First-principles data

Q: What does r2SCAN+rVV10 give for hydrogen on the oxygen site (HO) in cubic SrTiO3 (1 in 24)?
A: The energy of substitution is 4.50 eV.

Q: What does BEEF-vdW give for Ga substituting for Si in TiOsRuSi (space group F-43m) (1 in 8)?
A: The energy of substitution is 0.80 eV.

Q: What does MACE-MPA-0 (machine-learned potential) give for manganese on the gallium site (Mn(Ga)) in V2GaC (space group P63/mmc, hexagonal) (1 in 8)?
A: The energy of substitution is 1.01 eV.

Q: What does DFT-PBEsol give for Br substituting for F in K3SeO4F (space group I4/mcm) (1 in 4) (remark: doubtful: this method may have relaxed the cell to another structure than the given one)?
A: The energy of substitution is 1.92 eV.

Q: What does DFT-r2SCAN give for Al substituting for Ge in K2Cu2GeS4 (space group P2/c) (1 in 4)?
A: The energy of substitution is -1.78 eV.

Q: What does DFT (LDA) give for tantalum on the tungsten site (TaW) in WN2 (space group Fd-3m, cubic) (1 in 8) (remark: doubtful: it includes the strain energy of another functional's geometry)?
A: The energy of substitution is -0.06 eV.

Q: What does DFT-r2SCAN give for rhenium on the tungsten site (ReW) in WAlO4 (space group Cmmm, orthorhombic) (1 in 4) (remark: doubtful: a reported test of magnetic order or of stability may not show what is said of it)?
A: The energy of substitution is 1.07 eV.

Q: What does BEEF-vdW give for copper on the silver site (CuAg) (next to 6 Ag and 6 Pt) in Pt2Ag3 (space group R-3m, rhombohedral) (1 in 21) (remark: doubtful: it includes the strain energy of another functional's geometry)?
A: The energy of substitution is -0.02 eV.